compound, symmetry, system, experiment, functional, remark, result
Ba2LaTaO6, C2/m, "Cl substituting for O (4-fold site), 1 in 24", -, r²SCAN, -, lattice constant a 10.64 Å; lattice constant b 6.241 Å; lattice constant c 6.174 Å; mean distance from the doped site to its nearest neighbour 2.579 Å; change in volume per atom 2.020 %
CoCu4S7Si2, #5, -, -, r²SCAN, not the ground state, lattice constant a 11.56 Å; lattice constant b 5.248 Å; lattice constant c 8.154 Å; density 4.028 g/cm³; mean distance to the nearest neighbour 2.189 Å; β of the conventional cell 98.23 °
SrPdF4, I4/mcm, -, "a = 5.793, c = 10.747 Å (KBrF4 type)", r²SCAN, -, lattice constant a 5.827 Å; lattice constant c 10.68 Å
Si3Ge2Sn, Cm, -, -, r²SCAN, -, lattice constant a 17.57 Å; lattice constant b 4.023 Å; lattice constant c 8.059 Å
Rh2Ga2Ge, P-3m1, "Si substituting for Ga, 1 in 12", -, r²SCAN, -, lattice constant a 4.142 Å; lattice constant c 5.204 Å; mean distance from the doped site to its 11 nearest neighbours 2.754 Å; change in volume per atom -0.214 %
Cd6HgS5Se2, #160, -, -, HSE, -, lattice constant a 4.217 Å; lattice constant c 72.31 Å
LiNbO3-type MgTiO3, R3c, "Fe substituting for Mg, 1 in 8", -, r²SCAN, -, lattice constant a 5.074 Å; lattice constant c 13.73 Å; mean distance from the doped site to its 6 nearest neighbours 2.098 Å; change in volume per atom 0.129 %
Cu2HgS4Si, #31, "In_Hg defect, 1 in every 4 substituted", -, r²SCAN, -, lattice constant a 7.733 Å; lattice constant b 6.410 Å; lattice constant c 6.256 Å; mean distance from the doped site to its 4 nearest neighbours 2.648 Å; change in volume per atom 0.938 %
Ba2IrMgO6, #225, "Li_Mg defect, 1 in every 4 substituted", -, GGA-PBEsol, not the ground state; doubtful, lattice constant a 8.051 Å; mean distance from the doped site to its 6 nearest neighbours 2.120 Å; change in volume per atom -0.060 %
Li8N2Te, I41md, "Se substituting for N, 1 in 8", -, r²SCAN, -, lattice constant a 7.337 Å; lattice constant c 10.36 Å; mean distance from the doped site to its 9 nearest neighbours 2.500 Å; change in volume per atom 6.571 %
GeIr3, #140, -, -, r²SCAN, -, lattice constant a 5.282 Å; lattice constant c 8.184 Å
Cu2PdSn2, #187, -, -, r²SCAN, -, lattice constant a 4.437 Å; lattice constant c 5.280 Å